DFT results

| compound | space group | system | functional | result |
|---|---|---|---|---|
| manganese chromium oxide (Mn2CrO6) | P42/mnm | - | r2SCAN+U | volumetric mass density 5.12 g/cm3; ΔE vs. competing phases 14 meV per atom |
| cobalt tantalum sulfide (CoTa2S6) | P-1 | - | r2SCAN+rVV10 | volumetric mass density 5.48 g/cm3; ΔE vs. competing phases 69 meV per atom; cohesive energy (E_coh) 5.37 eV per atom |
| nickel niobium nitride (NiNb2N3) | P63/mcm | - | DFT-r2SCAN | volumetric mass density 7.82 g/cm3; ΔE vs. competing phases 96 meV per atom; cohesive energy (E_coh) 6.17 eV per atom; N(E_F) 0.07 per eV per atom |
| thallium gallium telluride (TlGaTe2) | P21/c | NM calculation | r2SCAN+rVV10 | volumetric mass density 6.90 g/cm3; cohesive energy (E_coh) 3.00 eV per atom |
| Ga2GeSi2Te3 | R3m | - | rev-vdW-DF2 | volumetric mass density 4.83 g/cm3; ΔE vs. competing phases 50 meV per atom |
| Tl3In2O5(OH)5 | Pm | - | r2SCAN+rVV10 | volumetric mass density 7.86 g/cm3; ΔE vs. competing phases 12 meV per atom; cohesive energy (E_coh) 3.83 eV per atom |
| gallium bromide (Ga3Br5) | Cc | - | r2SCAN+rVV10 | volumetric mass density 3.94 g/cm3; ΔE vs. competing phases 35 meV per atom; cohesive energy (E_coh) 2.81 eV per atom |
| Si3O4 | C222 | - | DFT-r2SCAN | volumetric mass density 2.62 g/cm3; ΔE vs. competing phases 214 meV per atom; cohesive energy (E_coh) 6.00 eV per atom |